We ran r2SCAN on Na2SeO4 (Cmcm) and found that its mean electron mass is 0.56 m_e.
When HfGeO4 (I-4m2) is calculated with r2SCAN, the mean electron mass is 0.51 m_e.
We ran AK13 on C₂₀H₈O₂ (P2₁/c) (remark: doubtful) and found that its mean electron mass is 6.72 m_e.
When NaTaO3 (Cmcm) is calculated with PBEsol (remark: doubtful), the mean electron mass is 0.45 m_e.
We ran HLE16 on Mg3Al2SiO8 (Cm) (+0.5% biaxial strain in the (010) plane) and found that its mean electron mass is 0.45 m_e.
We ran r²SCAN+rVV10 on SnPt₂Se₆ (C2/m) and found that its mean electron mass is 0.42 m_e.
We ran HSE06 on SrPtH₄ (Immm) ([001], [100] shear strain component = +1.12%) and found that its mean electron mass is 0.30 m_e.
When CsGeN (P4/nmm) is calculated with r2SCAN (remark: doubtful: the cells may differ in a second way, such as a distortion that only some of them made, so their differences needn't come from the stated change), the mean electron mass is 1.55 m_e.